Calculated properties

Within r²SCAN, the (100) surface of cubic GeTe (Fm-3m) is found to have a surface energy per unit area of 0.2 J/m2.
Within r2SCAN+rVV10, the CaPb4Se5(001) surface (P4/nmm, #129) is found to have a surface energy per unit area of 0.4 J/m2.
the Sr4Ga10Sn13(211) surface (I-43m, #217) was studied in PBEsol, where its surface energy per unit area equals 0.6 J/m2.
the Dy3Er3Pb2B2(102) surface (Amm2, #38) was studied in r²SCAN, where its surface energy per unit area equals 1.1 J/m2.
The (101) surface of Nd7Mn9O28 (Pm) was studied in r²SCAN (remark: may be polar), where its surface energy per unit area equals 1.1 J/m2.
the Cs2Te2S(201) surface (Pnma, #62) was studied in r²SCAN, where its surface energy per unit area equals 0.1 J/m2.
Within r²SCAN, the (211) surface of IrAlSi (Cmce) is found to have a surface energy per unit area of 1.8 J/m2.
Within r²SCAN, the TiGeO4(110) surface (I-4, #82) is found to have a surface energy per unit area of 0.7 J/m2.
Within r²SCAN, the (12-1) surface of La3Ga5O12 (Pm) is found to have a surface energy per unit area of 1.1 J/m2.
Within r2SCAN+U, the NaAg3Bi2Ni4V6O24(011) surface (C2/c, #15) is found to have a surface energy per unit area of 0.9 J/m2.
The (02-21) surface of CdTiO3 (R3c) was studied in r²SCAN, where its surface energy per unit area equals 1.2 J/m2.
Within r2SCAN+rVV10, the LuS2(100) surface (P21/c, #14) is found to have a surface energy per unit area of 0.8 J/m2.